formula, system, method, density of states within about 0.2 eV of the Fermi level [states/eV per atom], mean Fermi velocity [10⁵ m/s]
orthorhombic chromium monoboride, +2.4% shear deformation between [100] and [010], WC, 0.673, 3.386